Calculated properties

1. bond scission in adsorbed SiH3Cl yielding SiH3* + Cl* on the Si/Ti-terminated (131) plane of the C54 polymorph of TiSi2 (Miller indices for a < b < c): RPBE//rev-vdW-DF2 (remark: it probably has a faster way to split) Ea from the adsorbed reactant 0.20 eV, ETS − E(gas-phase reactant) -0.50 eV
2. elementary step CNC(CH3)(O)NC* + * → CNC(CH3)NC* + O* on Rh(111): RPBE//rev-vdW-DF2 Ea from the adsorbed reactant 0.33 eV